Calculated properties

## ordered MoS1.5Se0.5 in P-3m1
GFN1-xTB (tight binding) results
remark: doubtful: it relaxed to a cell whose proportions differ from the given one's by over 8%
average volume per atom: 18.5 A^3/atom

## Mg3P2 in P-3m1
r2SCAN results
remark: without LO-TO splitting
highest Γ-point phonon frequency: 345 cm^-1

## NbLiSO in Pmm2, -2.4% strain applied along the [100] axis
PBE results
average volume per atom: 15.2 A^3/atom

## SnZrBa2O6 in P4/mmm, +3% strain applied along the [001] axis
PET-MAD-S 1.6 (machine-learned potential) results
average volume per atom: 14.8 A^3/atom

## Al2GaScO6 in R3
SevenNet-0 (machine-learned potential) results
average volume per atom: 9.8 A^3/atom

## As2Se3, 2D sheet
PBE results
average two-dimensional elastic modulus E_2D: 38.42 N/m

## Bi2Te2Se, sheet
PBE results
electron effective mass m*: 0.09 mₑ

## Hg2Zn2STe3 in Pm
PET-OMAD-S (machine-learned potential) results
remark: without LO-TO splitting
highest Γ-point phonon frequency: 242 cm^-1

## InAlN2 in P4/mmm
PBEsol results
G_VRH: 136.7 GPa
isotropic Young's modulus in the Voigt–Reuss–Hill (VRH) scheme: 337.6 GPa
C11: 422.3 GPa
C12: 65.04 GPa
C13: 148.4 GPa

## ZnS in P63mc, (0001) plane strained biaxially by +1.6%
r2SCAN results
direction-averaged hole mass m_h (harmonic mean): 0.436 mₑ
E_strained − E_unstrained: 4.904 meV atom⁻¹
mean in-plane stress (negative in compression): 2.592 GPa
experiment: unstrained ZnS (phase not stated): hole mass 0.58 m_e

## VTaN2 in P4/mmm
PBEsol results
average volume per atom: 9.7 A^3/atom

## CdSiAs2 in R3m, (0001) plane strained biaxially by +1.2%
PBEsol results
strain along the (0001) plane normal: -0.885 %

## rutile FeF2
LDA+U results
computed bandgap: 2.30 eV

## ordered GaTe0.25Se0.75 in P3m1, (0001) plane strained biaxially by +1%
PBE+D3(BJ) results
remark: doubtful: the gap is so narrow that the bands may be inverted
direction-averaged hole mass m_h (harmonic mean): 0.104 mₑ

## SrC2-II in C2/c
PBE results
minimum optical phonon frequency ω_min at the Γ point (imaginary modes negative): 52.36 cm^-1

## rutile TiO2 in P42/mnm, +2% uniaxial strain along [001], other dimensions held
PBEsol results
E_strained − E_unstrained: 5.924 meV atom⁻¹
uniaxial stress (tension positive): 9.360 GPa